PBE gives LaRu3Si2 in P6/mmm (-1.5% uniaxial strain along [0001]) a density of states within about 0.2 eV of the Fermi energy of 0.870 states/eV per atom and a stress along the uniaxial loading direction (positive for tension) of -0.757 GPa.
SCAN gives RhHgPb4 in I422 (+0.75% uniaxial strain along [100]) a density of states within about 0.2 eV of the Fermi energy of 0.554 states/eV per atom.
PBEsol gives NaZnO4 in P2/m (+1.5% uniaxial strain along [010], other dimensions held) a density of states within about 0.2 eV of the Fermi energy of 0.773 states/eV per atom, a strain energy per atom of 0.734 meV/atom and a stress along the uniaxial loading direction (positive for tension) of 1.712 GPa.
LDA gives GaOs3 in Fm-3m, #225 a density of states within about 0.2 eV of the Fermi energy of 1.025 states/eV per atom and an average band velocity magnitude at EF of 2.867 10⁵ m/s.
PBEsol gives MoReO6 in P4/mmm, #123 (at 2.5 GPa) a density of states within about 0.2 eV of the Fermi energy of 0.157 states/eV per atom.
LDA gives MoVSe4 in P-6m2 (on the lattice of MoVS4) a density of states within about 0.2 eV of the Fermi energy of 0.505 states/eV per atom and a largest atomic spin magnetic moment of 0.000 μ_B.
PBEsol predicts that TiHfGeSi3 in C2, #5 (+1.2% biaxial strain in the (001) plane) has a density of states within about 0.2 eV of the Fermi energy of 0.347 states/eV per atom.
LDA predicts that Al5NbTi2 in Pmm2, #25 (-3% biaxial strain in the (100) plane) has a density of states within about 0.2 eV of the Fermi energy of 0.477 states/eV per atom.
WC predicts that a freestanding sheet of YLaTe6 has a density of states within about 0.2 eV of the Fermi energy of 0.250 states/eV per atom.
PBE predicts that Ta2Sn in P63/mmc (on the lattice of Ta2Ga) has a density of states within about 0.2 eV of the Fermi energy of 0.751 states/eV per atom.
LDA (VWN) gives CrWSb2Cl2 in P-6m2, #187 a density of states within about 0.2 eV of the Fermi energy of 0.884 states/eV per atom, a spin polarisation near the Fermi level of 50.82 % and a largest atomic spin magnetic moment of 3.515 μ_B.
PBE gives GaAlNSb in R3m (on the lattice of GaAlNAs) a density of states within about 0.2 eV of the Fermi energy of 0.302 states/eV per atom and an average band velocity magnitude at EF of 5.411 10⁵ m/s.